Computed values

Formula & Symmetry & Functional & Result \\
\hline
SrCrIrO6 & P312 & r²SCAN shifted to the HSE06 gap & refractive index at long wavelengths 2.86; electronic permittivity 8.15; refractive index at 589 nm 2.86; birefringence at long wavelengths 1.202; birefringence at 589 nm 1.292; onset of direct absorption at 1 per μm 1.74 eV \\
C7H8N2O4S & P-1 & r²SCAN+rVV10 shifted to the HSE06 gap & refractive index at long wavelengths 1.80; electronic permittivity 3.23; refractive index at 589 nm 1.87; birefringence at long wavelengths 0.410; birefringence at 589 nm 0.474; Abbe number 13 \\
Ca2 H6 V1 & Fm3̄m & r²SCAN shifted to the HSE06 gap & refractive index at long wavelengths 2.04; electronic permittivity 4.15; refractive index at 589 nm 2.12; Abbe number 15; onset of direct absorption at 1 per μm 3.32 eV; calculated onset above band gap 0.31 eV \\
Sc2 Te6 Tl3 Tm1 & C2/m & r²SCAN+rVV10 shifted to the HSE06 gap & refractive index at long wavelengths 3.15; electronic permittivity 9.92; refractive index at 589 nm 3.89; birefringence at long wavelengths 0.112; birefringence at 589 nm 0.098; onset of direct absorption at 1 per μm 1.77 eV \\
C₆O₂F₄ (tetrafluorobenzoquinone) & P2₁/c & r²SCAN+rVV10 shifted to the HSE06 gap & refractive index at long wavelengths 1.85; electronic permittivity 3.42; refractive index at 589 nm 1.99; birefringence at long wavelengths 0.517; birefringence at 589 nm 0.721; Abbe number 5.7 \\
Br2 Cl1 Lu1 & C2/m & r²SCAN+rVV10 shifted to the HSE06 gap & refractive index at long wavelengths 1.84; electronic permittivity 3.38; refractive index at 589 nm 1.88; birefringence at long wavelengths 0.048; birefringence at 589 nm 0.054; Abbe number 33 \\
Cs1 F6 Ru1 Tl1 & Imm2 & r²SCAN shifted to the HSE06 gap & refractive index at long wavelengths 1.60; electronic permittivity 2.55; refractive index at 589 nm 1.62; birefringence at long wavelengths 0.004; birefringence at 589 nm 0.007; onset of direct absorption at 1 per μm 2.58 eV \\
O6 P1 Ti2 & C2/m & r²SCAN+U shifted to the HSE06 gap & refractive index at long wavelengths 1.72; electronic permittivity 2.95; refractive index at 589 nm 2.22; birefringence at long wavelengths 0.336; birefringence at 589 nm 1.384; onset of direct absorption at 1 per μm 2.15 eV \\
Br6 Ce1 Cs1 Na2 & R3 & r²SCAN+U shifted to the HSE06 gap & refractive index at long wavelengths 1.62; electronic permittivity 2.62; refractive index at 589 nm 1.64; birefringence at long wavelengths 0.000; birefringence at 589 nm 0.000; Abbe number 50 \\
PbCeV2O8 & I-4m2 & r²SCAN shifted to the HSE06 gap & refractive index at long wavelengths 2.37; electronic permittivity 5.61; refractive index at 589 nm 2.83; birefringence at long wavelengths 0.173; birefringence at 589 nm 0.185; onset of direct absorption at 1 per μm 1.86 eV \\
UO3 & P212121 & r²SCAN shifted to the HSE06 gap + spin-orbit coupling & refractive index at long wavelengths 2.27; electronic permittivity 5.14; refractive index at 589 nm 2.37; birefringence at long wavelengths 0.131; birefringence at 589 nm 0.117; Abbe number 16 \\
Al1 P1 S2 Se2 & P222 & r²SCAN+rVV10 shifted to the HSE06 gap & refractive index at long wavelengths 2.17; electronic permittivity 4.73; refractive index at 589 nm 2.27; birefringence at long wavelengths 0.113; birefringence at 589 nm 0.121; onset of direct absorption at 1 per μm 2.97 eV \\